Formula & Symmetry & Functional & Remark & Result \\
\hline
orthorhombic Cd$_{2}$GePt$_{2}$Si & Pmc2$_{1}$ & DFT-r2SCAN & - & mean distance from Ge to its 4 nearest neighbours 2.600 Å \\
monoclinic GeSSe & Pc & r²SCAN+D3(BJ) & - & mean distance from Ge to its 4 nearest neighbours 2.297 Å \\
orthorhombic GeSi$_{3}$Sn$_{6}$ & Imm2 & DFT-r2SCAN & - & mean distance from Ge to its 4 nearest neighbours 2.583 Å \\
orthorhombic GaGe$_{5}$La$_{2}$Pt$_{2}$ & Amm2 & DFT-r2SCAN & - & mean distance from Ge to its 4 nearest neighbours 2.593 Å \\
CaGe4O9 & C2 & DFT-HSE06 & - & mean distance from Ge to its 4 nearest neighbours 1.783 Å \\
monoclinic Ge$_{5}$Ir$_{8}$La$_{4}$Si$_{3}$ & C2 & DFT-r2SCAN & - & mean distance from Ge to its 4 nearest neighbours 2.512 Å; mean distance from Si to its 4 nearest neighbours 2.446 Å \\
monoclinic Ag$_{4}$GeHg$_{2}$Se$_{4}$SiTe$_{4}$ & C2 & DFT-HSE06 & - & mean distance from Ge to its 4 nearest neighbours 2.489 Å; mean distance from Si to its 4 nearest neighbours 2.410 Å \\
monoclinic GeSi$_{2}$Sn & P2/m & DFT-r2SCAN & - & mean distance from Ge to its 4 nearest neighbours 2.495 Å \\
monoclinic GeO$_{6}$Si$_{2}$ & C2 & DFT-r2SCAN & doubtful: two programs disagree under PBEsol & mean distance from Ge to its 4 nearest neighbours 1.737 Å \\
monoclinic CGe$_{2}$Si$_{9}$Sn$_{2}$ & Cm & DFT-r2SCAN & - & mean distance from Ge to its 4 nearest neighbours 2.463 Å; mean distance from Sn to its 4 nearest neighbours 2.572 Å \\
monoclinic AlCaFGeO$_{4}$ & C2/c & DFT-HSE06 & - & mean distance from Ge to its 4 nearest neighbours 1.751 Å \\
Hg4Sn2SiGeAs8 & Amm2 & DFT-r2SCAN & - & mean distance from Ge to its 4 nearest neighbours 2.468 Å \\
Ba2Co2SiGe & Imma & DFT-PBEsol & - & mean distance from Ge to its 4 nearest neighbours 2.322 Å \\
monoclinic lutetium pyrogermanate & C2/m & DFT-r2SCAN & - & mean distance from Ge to its 4 nearest neighbours 1.751 Å \\
monoclinic CGe$_{3}$Sn$_{4}$ & Cm & DFT-r2SCAN & - & mean distance from Ge to its 4 nearest neighbours 2.520 Å; mean distance from C to its 4 nearest neighbours 2.252 Å \\
thortveitite-type indium germanate & - & DFT-HSE06 & - & mean distance from Ge to its 4 nearest neighbours 1.744 Å \\
triclinic GeS$_{8}$Si$_{3}$ & P1 & r²SCAN+D3(BJ) & - & mean distance from Ge to its 4 nearest neighbours 2.222 Å \\
monoclinic Ge$_{2}$P$_{6}$SiZn$_{3}$ & C2 & DFT-HSE06 & - & mean distance from Ge to its 4 nearest neighbours 2.355 Å; mean distance from Si to its 4 nearest neighbours 2.277 Å \\
monoclinic Ge$_{2}$MgO$_{3}$ & C2/m & DFT-r2SCAN & - & mean distance from Ge to its 4 nearest neighbours 2.026 Å \\
cubic C$_{4}$GeN$_{8}$Si & P-43m & DFT-HSE06 & doubtful: two programs disagree under PBEsol & mean distance from Ge to its 4 nearest neighbours 1.765 Å \\
monoclinic CGe$_{2}$Si$_{2}$Sn$_{3}$ & Cm & DFT-r2SCAN & - & mean distance from Ge to its 4 nearest neighbours 2.549 Å; mean distance from C to its 4 nearest neighbours 2.174 Å \\
Sn6SiGe3 & Imm2 & DFT-r2SCAN & - & mean distance from Ge to its 4 nearest neighbours 2.606 Å \\